DFT results

Formula & System & Method & Remark & Result \\
\hline
clean Si(001)-2×1, with one Ge atom just under the site & reaction SiH4(g) → SiH3* + H* (dissociative adsorption) at the two atoms of one dimer (bare Si and bare Si), 2.36 nm² cell & transition-state theory on rev-vdW-DF2//r2SCAN+rVV10 & r2SCAN+rVV10 missed its lab check on barriers & log10 of the rate constant of crossing the barrier in s⁻¹ (from the adsorbed state, 800 °C) 10.6 \\
otherwise Cl-saturated Si(001)(2×1) & reaction PH2C(CH3)3(g) → PHC(CH3)3* + H* (dissociative adsorption) at the two atoms of one dimer (bare Si and bare Si), 2.36 nm² cell & transition-state theory on HSE06-D3(BJ)//r2SCAN+rVV10 & r2SCAN+rVV10 missed its lab check on barriers & log10 of the rate constant of crossing the barrier in s⁻¹ (from the adsorbed state, 400 °C) 5.9; log10 of the rate constant of crossing the barrier in s⁻¹ (from the adsorbed state, 600 °C) 7.5; log10 of the rate constant of crossing the barrier in s⁻¹ (from the adsorbed state, 800 °C) 8.6; log10 of the rate constant of crossing the barrier in s⁻¹ (from the adsorbed state, 1000 °C) 9.3 \\
α-cristobalite SiO$_{2}$(101) with 4.9 Q3 silanols (single Si-OH) per nm² & reaction O-AlEt2* + H2O + H2O → O-AlEt(OH)* + C2H6 + H2O (co-reactant's ligand exchange; following O-H* + AlEt3 → O-AlEt2* + C2H6; the grafted Al is bonded to one O and one OH of the surface), 1.63 nm² cell & transition-state theory on ωB97M-V//r2SCAN+rVV10 & r2SCAN+rVV10 missed its lab check on barriers & log10 of the rate constant of crossing the barrier in s⁻¹ (from the adsorbed state, 100 °C) 2.0; log10 of the rate constant of crossing the barrier in s⁻¹ (from the adsorbed state, 200 °C) 4.1; log10 of the rate constant of crossing the barrier in s⁻¹ (from the adsorbed state, 300 °C) 5.4; log10 of the rate constant of crossing the barrier in s⁻¹ (from the adsorbed state, 400 °C) 6.4 \\
β-Si$_{3}$N$_{4}$(0001) with 6.0 surface NH$_{2}$ and 6.0 surface NH species per square nanometre & reaction N-GaEt2* + NH3 → N-GaEt(NH2)* + C2H6 (co-reactant's ligand exchange; following N-H* + GaEt3 → N-GaEt2* + C2H6; the grafted Ga is bonded to one N and one NH2 of the surface), 1.50 nm² cell & transition-state theory on rev-vdW-DF2//r2SCAN+rVV10 & r2SCAN+rVV10 missed its lab check on barriers & log10 of the rate constant of crossing the barrier in s⁻¹ (from the adsorbed state, 300 °C) 1.2; log10 of the rate constant of crossing the barrier in s⁻¹ (from the adsorbed state, 400 °C) 3.0 \\
hydroxylated β-Ga$_{2}$O$_{3}$(010) with 5.8 terminal and 5.8 bridging OH/nm² & reaction O-H* + SnI4 → O-SnI3* + HI (first ligand exchange), 1.37 nm² cell & transition-state theory on rev-vdW-DF2//r2SCAN+rVV10 & r2SCAN+rVV10 missed its lab check on barriers; a higher saddle may lie on the way; the products lie above the transition state & log10 of the rate constant of crossing the barrier in s⁻¹ (from an intermediate, 400 °C) 7.7 \\